At the r²SCAN+rVV10 level, Mg/Ti co-substituted wurtzite AlN with cation-site fractions of 8.33% Mg and 8.33% Ti ((0001) film at +3% biaxial strain, one quasi-random Al40Mg4Ti4N48 cell) (remark: not checked against measurements) shows a static dielectric tensor component ε<sub>11</sub> = ε<sub>22</sub> at constant strain (3 ∥ c) of 9.15 and a static dielectric constant along c at fixed strain of 12.21.
At the HSE level, a vacancy of In in bixbyite In2O3 (space group Ia-3) (charge +2, spin 3/2, on the In site with 6 O at a mean 2.19 Å, about C2 symmetry, nucleus: In with 6 O at 2.12 to 2.47 Å, 4.16 Å from the atom with the most spin, mean of 2 alike) (remark: a lower, rearranged state exists; the state is in doubt; the ground state is unsure; the isotropic part lacks core polarization) shows a smallest-magnitude principal component of the indium-115 hyperfine interaction of -10.2 MHz, a principal ¹¹⁵In hyperfine coupling constant of intermediate magnitude of -10.9 MHz and a largest-magnitude principal value of the ¹¹⁵In hyperfine tensor of -11.1 MHz.
According to ωB97M-V//ωB97X-D3(BJ), the gas-phase dissociation Ru(allyl)(CO)3⁺ → Ru(CO)3⁺ + allyl (remark: not checked against measurements) has a dissociation energy at 0 K of 3.21 eV.
At the rev-vdW-DF2 level, an ordered monolayer of the amine C6H7N (R-NH2 → RNH2*, R = phenyl) on bare W(110) (4.04 molecules per nm², 2 per cell) (remark: this kind of calculation missed its lab check) shows an adlayer thickness from the outermost atom of the uncoated surface to that of the adsorbates, disregarding hydrogen of 4.8 angstrom.
At the HSE06-D3(BJ)//r²SCAN+rVV10 level, the ligand transfer O* + Htfac → O-H* + tfac* (tfac = trifluoroacetylacetonate), which hands tfac to a top Si atom (originally bonded to 4 O) on amorphous SiO<sub>2</sub> bearing 1.4 free OH groups per nm² (1.45 nm² cell) (remark: not checked against measurements; one patch of a glass that a learned potential made; the site is in a strained three-membered ring; the surface is metastable, as it has a lower form) shows a ΔE<sub>ads</sub> before reaction (negative if bound) of -0.60 eV and a reaction energy (from the separated reactants to the product, in the surface's lowest form found) of -1.49 eV.
At the RPBE//r²SCAN+rVV10 level, the reaction Zr* + 4 F* + SiCl4(g) → Zr vacancy + ZrF3Cl(g) + SiFCl3(g) at a top Zr atom (originally bonded to already come out onto the surface, 6.4 Å from its site, and has 6 F) on F-terminated m-ZrO<sub>2</sub>(-111) (18.0 F nm⁻²) (in a rebuilt form of the surface, 1.33 nm² cell) (remark: r2SCAN+rVV10 missed its lab check on which materials etch; the surface has many rebuilt forms, and lower ones may exist; the surface is metastable, as it has a lower form) shows a ΔE<sub>overall</sub> per atom removed of 0.67 eV.
According to r²SCAN, an O atom (bonded to 2 In and 2 Zn; 2.97 Å from the defect) at interstitial H (charge +1; as a hydroxyl; nearest metals Zn at 2.3 Å, Zn at 2.3 Å, In at 2.6 Å, In at 2.9 Å and In at 3.0 Å) in amorphous In-Ga-Zn oxide (In:Ga:Zn = 3:1:2) (remark: not checked against measurements; a learned potential made the glass; without the cell's charged background, about 0.2 eV higher per unit of positive charge; with the core hole its sign may differ) has an initial-state oxygen 1s core-electron binding energy minus its mean value in the film without defects of 0.20 eV and a change in the atom's initial-state O 1s binding energy on introducing the defect of 0.23 eV.
According to scalar-relativistic r²SCAN, the strontium–lutetium neutral-atom pair in isolation (lowest electronic state found, spin-unrestricted) has a net number of unpaired spins at a separation of 2.4 Å of 3, a net number of unpaired spins at a separation of 2.6 Å of 3, a net number of unpaired spins at a separation of 2.8 Å of 3 and a net number of unpaired spins at a separation of 3 Å of 3.
At the ωB97X-D3(BJ) level, gaseous Ga(NCO)⁻ (doublet, anion of: (isocyanato)gallium) shows a gallium–nitrogen distance of 2.026 angstrom.
At the rev-vdW-DF2 level, the reaction MoNI* + H* → MoN* + HI* on Mo/N-terminated β-Mo2N(001) (remark: this method missed its lab check; only an estimate, as no saddle converged) shows a transition-state energy relative to the separately adsorbed reactants of 2.55 eV.
According to r²SCAN, the Σ17 (334)[1-10] symmetric tilt grain boundary in diamond-cubic Si (remark: not checked against measurements; may depend on the cell's size) has a work of separation relative to the crystal's relaxed free surfaces of 2.46 J/m2.
According to scalar-relativistic r²SCAN, an isolated pair of neutral Li and Al atoms (lowest electronic state found, spin-unrestricted) has a ⟨S²⟩(R = 2 Å) of 2.01 and a ⟨S²⟩(R = 2.2 Å) of 2.01.
At the r²SCAN level, an O atom (bonded to 1 In and 3 Ga; to 1 In and 2 Ga without the defect; 2.91 Å from the defect) at interstitial H (charge -1; as a hydroxyl; nearest metals Ga at 2.5 Å, Ga at 2.5 Å, Ga at 2.5 Å, In at 2.5 Å and Ga at 3.1 Å) in a-In-Ga-O (cation ratio In:Ga = 1:1) (remark: such values missed their lab check; a learned potential made the glass; metals trap two of the electrons, and in HSE06 such forms are almost never as stable as charge +1; includes a lasting rearrangement of the glass) shows an electric quadrupole coupling constant C_Q of the O-17 nucleus of -2.03 MHz and a η (EFG) of 0.73.
According to r²SCAN+rVV10//rev-vdW-DF2, CH<sub>3</sub>C(N)N(ads) → CH<sub>3</sub>CN(ads) + N(ads) on CoAl(110) with mixed Al/Co termination (remark: not checked against measurements; the slab's lower magnetic state isn't used) has a surface reaction energy ΔE, each adsorbate in its own cell of -0.68 eV.
According to ωB97M-V//ωB97X-D3(BJ), the IrH + Cl⁺ + 2e⁻ channel in the electron ionization of gas-phase IrHCl (remark: not checked against measurements) has a thermodynamic threshold energy at 0 K of 16.39 eV.
According to r²SCAN-D4//ωB97X-D3(BJ), the gas-phase dissociative ionization e⁻ + Fe(C2Me2)(CO)3 → Fe(C2Me2)(CO)2⁺ + CO + 2 e⁻ (C2Me2: 2-butyne) (remark: not checked against measurements) has a thermodynamic threshold energy at 0 K of 8.95 eV.
According to r²SCAN, C on Al's site next to F on O's site in α-Al2O3 (space group R-3c) (charge 0) has an O Bader charge (one atom, 4.4 Å from the defect center) of -1.67 e.
According to LC-ωPBE-D3(BJ)/SMD//B3LYP-D4, the aqueous Ge(GeH<sub>3</sub>)<sub>2</sub>(OH)-H + HF<sub>2</sub>⁻ reaction (Ge–H scission in a cluster model of Ge) (3 further explicit waters, etchant at 1 mol/L, associative path) (remark: this method missed its lab check) has a reactant-complex free energy at 25 °C, referenced to the free reactants of 27.6 kJ mol⁻¹, a relative Gibbs energy of the intermediate adduct (25 °C, separated reactants taken as zero) of 40.8 kJ mol⁻¹, a free energy of the second transition state (Ge–H bond breaking and hydrogen transfer) with respect to the isolated reactants at 25 °C of 125.6 kJ mol⁻¹ and a Gibbs energy ΔG of the post-reactive complex relative to the reactants at infinite separation (25 °C) of 8.9 kJ mol⁻¹.
According to ωB97M-V/SMD//B3LYP-D4 with 12 explicit outer waters, aqueous [Co(C6H6O7)(H2O)3] (octahedral, quartet, ligand bound by 1 alcohol OH and 2 carboxyl O, protonated at carboxyl O and coordinated alcohol O; ligand, in any protonation state: citrate) has a summed IAO partial charge of the outer waters of 0.17 e.
According to r²SCAN, a free-standing 0.78 nm diameter [100] nanowire of ZrN (space group Fm-3m) (18 atoms per repeat, as Zr9N9) has a g(E<sub>F</sub>), electronic density of states per atom at the Fermi level of 0.361 states/(eV atom).
At the PBEsol + Boltzmann transport with a constant relaxation time level, WBe12 (space group I4/mmm) (r2SCAN structure) (remark: the same calculation in r2SCAN missed its lab check on Hall coefficients for a constant mean free path; a component's sign depends on the scattering that is assumed) shows an ordinary Hall coefficient for B ∥ a and ω<sub>cτ</sub> ≪ 1 at 295 K (R<sub>H</sub> < 0 for electrons) of 3.78 ×10⁻¹⁰ m³/C, an ordinary part of the weak-field Hall coefficient at 295 K for H//c (R<sub>H</sub> < 0 if electron-like) of 11.9 ×10⁻¹⁰ m³/C and an orientation-averaged normal Hall coefficient at 295 K (low field, negative for n-type conduction) of 6.50 ×10⁻¹⁰ m³/C.
According to transition-state theory with Eckart tunneling on PBE0-D3(BJ)//ωB97X-D3(BJ), the gas-phase addition MoOF4 + H2 → MoH(OH)F4 (remark: not checked against measurements; may be far slower at low pressure) has a decadic logarithm of the reaction rate constant in cm³ per molecule per second at 100 °C in the high-pressure limit of -41.1, a decadic logarithm of the reaction rate constant in cm³ per molecule per second at 200 °C in the high-pressure limit of -35.0, a decadic logarithm of the reaction rate constant in cm³ per molecule per second at 300 °C in the high-pressure limit of -31.0 and a decadic logarithm of the reaction rate constant in cm³ per molecule per second at 400 °C in the high-pressure limit of -28.1.
At the rev-vdW-DF2 on r²SCAN+rVV10 geometries level, single Ca adatom on a free-standing pristine hexagonal SiO<sub>2</sub> bilayer (remark: not checked against measurements) shows a penetration barrier through the sheet from the landing site of 1.53 eV.
According to ωB97X-D3(BJ), gaseous RuHCl (name: chlorohydridoruthenium) (remark: a ground state's spin is unsure) has a net atomic charge of ruthenium in the Hirshfeld scheme of 0.47 e, a net atomic charge of hydrogen in the Hirshfeld scheme of -0.17 e, a net atomic charge of chlorine in the Hirshfeld scheme of -0.30 e, a Hirshfeld spin density on Ru of 3.65, a Hirshfeld spin density on H of 0.10 and a Hirshfeld spin density on Cl of 0.26.
At the harmonic transition-state theory on optB88-vdW//rev-vdW-DF2 level, the carbon-depositing step COH* → OH* + C* on mixed aluminum/scandium-terminated Al<sub>3</sub>Sc(111) (remark: the same calculation in rev-vdW-DF2 missed its lab check on barriers; an adsorbed atom has sunk below the surface; no saddle, as the path falls straight to the products) shows a log10(k<sub>rev</sub>/s⁻¹) at 300 °C, per site at unit coverages of -11.7.
At the ωB97M-V//ωB97X-D3(BJ) level, the gas-phase dissociation TeO2(OH)⁺ (rearranged) → TeO2⁺ + OH (remark: not checked against measurements) shows a dissociation energy at 0 K of 3.08 eV.
According to r²SCAN ΔSCF, F on O's site next to N on O's site in HfZrO4 (space group Pc) (polar orthorhombic phase, Hf and Zr in alternate (001) planes, charge +2, on the O site with 2 Hf at 2.04 to 2.13 Å and 1 Zr at 2.17 Å and the O site with 2 Zr at 2.04 to 2.16 Å and 1 Hf at 2.13 Å, atom: N with 1 O at 1.55 Å, 2 Zr at 2.16 to 2.17 Å and 1 Hf at 2.30 Å, part of the defect) (remark: such values missed their lab check) has a N 1s binding energy minus that of nitrogen substituting for oxygen in charge state -1 of 2.98 eV, an initial-state contribution to the N 1s core-level shift relative to substitutional N on the O site in charge state -1 of 2.69 eV and a final-state relaxation contribution to the N 1s BE shift (reference: N on the O sublattice at charge -1) of 0.29 eV.
According to r²SCAN+rVV10, the reaction hexyne → C6H10* (in which its C bonds to the surface's N; hexyne = 3-hexyne) on bare TiN(100) (1.16 nm² cell) has a C–N separation at the saddle point for the bond that forms of 1.97 angstrom and a lower bound on the saddle-point imaginary frequency of 357 cm⁻¹.
At the r²SCAN+rVV10 level, a surface Si atom (bonded to 3 Co and 3 Si, and to O of the adsorbate; 0.1 Å below the adsorbate-free surface's top heavy atom) beside intact adsorbed iPrOH on clean CoSi<sub>2</sub>(111) with the surface stacking sequence Si/Co/Si (coverage 0.91 per nm²) shows a shortest Si–Co bond length of 2.26 angstrom, a largest bond length d(Si–Co) of 2.28 angstrom, a min. Si-Si bond distance of 2.54 angstrom, a longest Si–Si bond length of 2.58 angstrom and a d(Si–O_ads) of 1.86 angstrom.
At the r²SCAN+rVV10 level, Li/B co-substituted wurtzite ZnO with cation-site fractions of 8.33% Li and 8.33% B (stress-free, one quasi-random Zn40Li4B4O48 cell) (remark: this method missed its lab check) shows an optical dielectric constant normal to the c-axis of 3.99 and an ε<sub>∞</sub> parallel to c of 4.07.
At the B2GP-PLYP-D3(BJ)//ωB97X-D3(BJ) level, the gas-phase dissociative ionization e⁻ + SiMe3(NH2) → SiMe2(NH2)⁺ + CH3 + 2 e⁻ (remark: not checked against measurements) shows a thermodynamic threshold energy at 0 K of 9.43 eV.
According to r²SCAN, an O atom (bonded to 2 Ga and 1 Zn; 2.74 Å from the defect) at an O vacancy (charge +2; the missing O was bonded to 2 In and 1 Ga; nearest metals Ga at 2.0 Å, In at 2.0 Å, In at 2.9 Å, In at 3.4 Å and Ga at 3.5 Å) in a-In–Ga–Zn–O with cation ratio In:Ga:Zn = 1:2:1 (remark: not checked against measurements; a learned potential made the glass; includes a lasting rearrangement of the glass; without the cell's charged background, about 0.2 eV higher per unit of positive charge; with the core hole its sign may differ) has an initial-state oxygen 1s core-electron binding energy minus its mean value in the film without defects of 0.48 eV and a change in the atom's initial-state O 1s binding energy on introducing the defect of 0.32 eV.